r2SCAN gives C on O's site next to Si on Zr's site in monoclinic ZrO2 (P21/c) (remark: the host may rearrange around C_O(+4)) a binding energy of the complex ((C_O–Si_Zr) (q = +4) formed from C_O (q = +4) + Si_Zr (q = 0), positive means attraction) of 2.84 eV.
HSE06 predicts that F_O-Mg_Hf in orthorhombic HfO2 (hafnium oxide) (Pca21) (remark: the host may rearrange around F_O–Mg_Hf(+2); a lower state of F_O–Mg_Hf(+2) may be missing; the host may rearrange around Mg_Hf(+1)) has a binding energy of the complex ((F_O–Mg_Hf) (q = +2) formed from F_O (q = +1) + Mg_Hf (q = +1), positive means attraction) of 0.43 eV.